First-principles data

[DFT (r2SCAN)] Ga2O3 in the amorphous state, Ga atom (bonded to 3 O and 1 H; to 4 O without the defect; 1.70 Å from the defect) at an O vacancy holding one H (charge +1; as H on metal; the missing O was bonded to 3 Ga; nearest metals Ga at 1.7 Å, Ga at 1.9 Å, Ga at 2.8 Å, Ga at 2.9 Å and Ga at 3.2 Å) (remark: such values missed their lab check; a learned potential made the glass): ⁷¹Ga QCC (C_Q) = 28.4 MHz, η (EFG) = 0.49